{"compound": "a-Ge₁₆Si₄₄Te₄₀", "method": "r2SCAN with HSE06's shift", "remark": "a learned potential made the glass; this method failed a lab check: Tauc gap, between like materials", "calculated optical band gap Eg from the Tauc plot [eV]": 0.801}
{"compound": "a-Ge₅As₄₅Te₅₀", "method": "r2SCAN with HSE06's shift", "remark": "a learned potential made the glass; this method failed a lab check: Tauc gap, between like materials", "calculated optical band gap Eg from the Tauc plot [eV]": 0.742}
{"compound": "amorphous 96.4HfO₂·3.6Ta₂O₅", "method": "r2SCAN with HSE06's shift", "remark": "a learned potential made the glass", "calculated optical band gap Eg from the Tauc plot [eV]": 5.27, "refractive index (633 nm)": 2.102}
{"compound": "a-As₉Se₉₁", "method": "r2SCAN with HSE06's shift", "remark": "a learned potential made the glass; this method failed a lab check: Tauc gap, between like materials", "calculated optical band gap Eg from the Tauc plot [eV]": 1.56}
{"compound": "amorphous La48Hf44Zr8 oxide", "method": "r2SCAN with HSE06's shift", "remark": "a learned potential made the glass", "calculated optical band gap Eg from the Tauc plot [eV]": 5.39, "refractive index (633 nm)": 2.068}
{"compound": "amorphous 42.9In₂O₃·40GeO₂·17.1WO₃", "method": "r2SCAN with HSE06's shift", "remark": "a learned potential made the glass", "calculated optical band gap Eg from the Tauc plot [eV]": 3.23, "refractive index (633 nm)": 1.981}
{"compound": "a-Si₁₆As₃₀Se₂₇S₂₇", "method": "r2SCAN with HSE06's shift", "remark": "a learned potential made the glass; this method failed a lab check: Tauc gap, between like materials", "calculated optical band gap Eg from the Tauc plot [eV]": 1.89}
{"compound": "amorphous 83SiO₂·17Y₂O₃", "method": "r2SCAN with HSE06's shift", "remark": "a learned potential made the glass", "calculated optical band gap Eg from the Tauc plot [eV]": 6.55, "refractive index (633 nm)": 1.635}